At the HSE06-D3(BJ)//r²SCAN+rVV10 level, the reaction GeCl2(g) → GeCl2* (addition to dangling bonds; the Ge atom bridges the two sites) at the two atoms of one dimer (bare Ge and bare Ge) on otherwise H-saturated Si(001)(2×1) (surface supercell of 2.36 nm²) (remark: not checked against measurements; one of the step's bonds has already formed) shows an adsorption energy of the reactant before it reacts (negative values mean binding) of -1.36 eV. At the RPBE//r²SCAN+rVV10 level, the reaction SiHCl3(g) + H* → SiHCl2* + HCl(g) (exchange with a surface group; the two bonds swap partners) at a surface Si atom on H-covered Si(001)-2×1 (2.36 nm² cell) (remark: not checked against measurements) shows an adsorption energy of the reactant before it reacts (negative values mean binding) of 0.24 eV, a reaction energy ΔE, separated reactants → separated products of 0.92 eV, a reaction energy from separated reactants to adsorbed products, before desorption of 1.29 eV and an energy required to desorb the gaseous product of -0.36 eV. According to RPBE//r²SCAN+rVV10, the reaction O-Si(OEt)3* + H2O → O-Si(OH)(OEt)2* + EtOH (co-reactant's ligand exchange; following O-H* + Si(OEt)4 → O-Si(OEt)3* + EtOH; the grafted Si is bonded to one O of the surface) on OH-covered a-SiO2 with 4.1 OH nm⁻² (surface supercell of 1.45 nm²) (remark: not checked against measurements; one patch of a glass that a learned potential made) has an adsorption energy of the reactant before it reacts (negative values mean binding) of -0.04 eV, a reaction energy ΔE, separated reactants → separated products of -0.14 eV, an energy of the separated products relative to the separated reactants, at the best site found of -0.33 eV, a reaction energy from separated reactants to adsorbed products, before desorption of -0.02 eV and an energy required to desorb the gaseous product of -0.12 eV. According to HSE06-D3(BJ)//r²SCAN+rVV10, the etch step (*N)2(*NH)SiF + HCl(g) → (*N)2SiClF···*NH2 (HCl adding across the Si-N back bond (to *NH)) on β-Si3N4(0001) surface with 6.0 F atoms and 6.0 NH groups per nm² (in-plane cell area of 1.50 nm²) (remark: not checked against measurements) has a ΔE_ads prior to reaction (< 0 when bound) of -0.28 eV and a product energy relative to the separated reactants of 0.80 eV. According to r²SCAN+rVV10, the etch step (*Ge)2(*GeH)GeH + MeOH(g) → (*Ge)2(*GeH)Ge(OCH3) + H2(g) (MeOH replacing H) on dimerized Ge(100)-(2×1) with one terminal Ge-H bond per dimer atom (in-plane cell area of 1.28 nm²) (remark: not checked against measurements) has a ΔE_ads prior to reaction (< 0 when bound) of -0.31 eV, an overall reaction energy (isolated reactants to isolated products) of -0.19 eV, a reaction energy from separated reactants to adsorbed products of -0.25 eV and an E_des of the gaseous product of 0.06 eV. At the rev-vdW-DF2//r²SCAN+rVV10 level, the ligand transfer F* + Al(CH3)3 → CH3* + AlF(CH3)2, which hands CH3 to a top Hf atom (originally bonded to 5 F and 1 O) on amorphous HfO2 (6.7 F nm⁻²) (cell area 1.19 nm²) (remark: not checked against measurements; one patch of a glass that a learned potential made; the surface is metastable, as it has a lower form) shows a ΔE_ads before reaction (negative if bound) of -0.96 eV, an overall reaction energy, separated reactants to separated products of 0.17 eV, a reaction energy from the separated reactants to the adsorbed products, before desorption of -1.21 eV and an E_des(product) of 1.37 eV.